ζ-diniobium pentoxide, Ir on the Nb site, chemical potentials referenced to the elemental phases by HSE06 hybrid DFT (remark: a hybrid suits this metal reservoir poorly; not checked against measurements) => formation energy (EF = Eg/2) 8.23 eV, favoured charge state with the Fermi energy at the middle of the band gap 0.00 e, E_form at the VBM (q = +4) 4.45 eV, E_form at the VBM (q = +3) 4.89 eV, E_form at the VBM (q = +2) 5.70 eV, E_form at the VBM (q = +1) 6.58 eV
clean Si(001)-2×1, strained by +3.0% in its plane, neutral C atom on Si's site, simulation cell of area 2.51 nm² by HSE06-D3(BJ)//r2SCAN+rVV10 (remark: a bare dimer is flat rather than buckled in some state; its electronic state is in doubt; its k-points omit Γ, so the gap may be too wide; on this stretched face a flat dimer may be lower) => calculated gap of the thin slab with its surface states (with C in the third atomic layer (under a dimer row)) 0.53 eV, highest occupied level of the slab (with C in the third atomic layer (under a dimer row), relative to vacuum) -5.14 eV, lowest unoccupied level of the slab (with C in the third atomic layer (under a dimer row), relative to vacuum) -4.60 eV, calculated gap of the thin slab with its surface states (with C in the fourth atomic layer (between the dimer rows)) 0.50 eV, highest occupied level of the slab (with C in the fourth atomic layer (between the dimer rows), relative to vacuum) -5.17 eV, lowest unoccupied level of the slab (with C in the fourth atomic layer (between the dimer rows), relative to vacuum) -4.67 eV